DFT results

## CH3C(CH3)NH adsorbed on the Mo(321) surface
optB88-vdW//rev-vdW-DF2 results
remark: the same calculation in rev-vdW-DF2 missed its lab check on binding energies
harmonic free energy of adsorption at 10 Pa (200 °C): -1.03 eV
harmonic free energy of adsorption at 10 Pa (300 °C): -0.75 eV
harmonic free energy of adsorption at 10 Pa (400 °C): -0.48 eV

## aqueous Ge-Si scission with HF as the etching species (Ge(OH)3-SiH3 cluster for SiGe), 3 further explicit waters, etchant at 1 mol/L, associative path
ωB97M-V/C-PCM//B3LYP-D4 results
remark: this method missed its lab check; in ωB97M-V/SMD it lies below a neighboring minimum, so is no barrier from that side
Gibbs energy of the first transition state relative to the separated reactants (Ge-F forms and 2 H transfers, 25 °C): 44.4 kJ/mol
Gibbs energy of the second transition state relative to the separated reactants (Ge-Si breaks, 25 °C): 173.2 kJ/mol
Gibbs energy of the third transition state relative to the separated reactants (2 H transfers, 25 °C): 178.1 kJ/mol

## clean germanium (100) surface with buckled Ge-Ge dimers and p(2×2) periodicity, etch step (*Ge)2(*GeCl)GeCl → (*Ge)2GeCl2 + *Ge (Cl moving from its neighbour; once the site has reacted with 1 Cl2), 1.28 nm² cell
HSE06-D3(BJ)//r2SCAN+rVV10 results
remark: not checked against measurements; other bonds change too; the product isn't quite the equation's
reaction energy: 0.31 eV

## free-standing HfO2 slab (parent phase: antipolar orthorhombic Pbca, orientation: (011), cation layers: 8), indexed on a 10.0 × 5.2 × 5.0 Å cell, with 3 H2O taken up on each face per 72 Å² cell
LDA on r2SCAN+rVV10 geometries results
remark: not checked against measurements
energy relative to the bulk monoclinic (P21/c) phase and free H2O at 0 K: 173.9 meV per cation
energy of the crystal that it was cut from relative to the bulk monoclinic (P21/c) phase: 28.9 meV per cation

## MoPt2 (space group Immm), r2SCAN structure, axes a < b < c
HSE06 hybrid DFT results
remark: the lattice has imaginary phonons at 295 K in one or more functionals
ballistic conductance per area (across the (111) plane): 1.05 ×10¹⁵ S/m²

## the gas-phase reaction AsCl2(NiPr2) → AsCl2 + NiPr2
PBE0-D3(BJ) results
remark: not checked against measurements
bond dissociation enthalpy at 298 K: 236.3 kJ/mol
reaction entropy at 298 K and 1 bar: 196 J/(mol K)

## gaseous GeF3⁻, singlet, anion of: trifluorogermyl radical
ωB97X-D3(BJ) results
Ge-F distance (center to ligand): 1.820 Å
F-Ge-F angle: 95 degrees

## NH on unpassivated, bare Ir(111), coverage 0.98 per nm², intact
RPBE results
shortest bond from adsorbate N to surface Ir: 2.02 Å

## bond scission of adsorbed CH3C(CH)C(CH)CH3 that gives CH3C(C)C(CH)CH3* and H* on ruthenium (10-11)
RPBE//rev-vdW-DF2 results
activation barrier from the adsorbed reactant: 0.29 eV

## gaseous SiCl2(NHMe2), name: dichloro(dimethylamine)silicon
binary-encounter-Bethe (BEB) theory on Hartree-Fock orbitals with an ωB97M-V threshold results
remark: not checked against measurements
electron-impact ionization rate coefficient (Maxwellian electrons, kT = 2 eV): 6.6e-16 m³/s
electron-impact ionization rate coefficient (Maxwellian electrons, kT = 3 eV): 4.4e-15 m³/s
electron-impact ionization rate coefficient (Maxwellian electrons, kT = 5 eV): 2.6e-14 m³/s
electron-impact ionization rate coefficient (Maxwellian electrons, kT = 10 eV): 1.3e-13 m³/s

## Si(100)-(2×1), with one F on each dimer atom, C atom (in CH3; bonded to 3 H, and to Si of the surface) of reacted InMe3 (split into C2H6FIn (with F from the slab, with no bond to the surface) and CH3 (on Si)), coverage 0.85 per nm²
r2SCAN ΔSCF on r2SCAN+rVV10 geometries results
remark: not checked against measurements; other products may be lower
core-level C 1s binding-energy shift (relative to C bonded to 3 H and In in gaseous InMe3): 0.74 eV
initial-state part of the C 1s shift (relative to C bonded to 3 H and In in gaseous InMe3): 2.20 eV
final-state (screening) part of the C 1s shift (relative to C bonded to 3 H and In in gaseous InMe3): -1.46 eV

## a-InGaZnO4 at a low density of 4.75 g/cm³, Zn atom (bonded to 4 O; to 5 O without the defect; 2.59 Å from the defect) at an O vacancy holding one H (charge -1; as H on metal; the missing O was bonded to 2 In, 1 Ga and 1 Zn; nearest metals Ga at 1.7 Å, Zn at 2.6 Å, In at 2.6 Å, In at 3.0 Å and Zn at 3.4 Å)
r2SCAN meta-GGA results
remark: such values missed their lab check; a learned potential made the glass; it may ionize in a larger cell; metals trap two of the electrons, and in HSE06 such forms are almost never as stable as charge +1; includes a lasting rearrangement of the glass; the sign means little, as η is near 1
quadrupole coupling C_Q of ⁶⁷Zn: -40.6 MHz
field-gradient asymmetry η: 0.95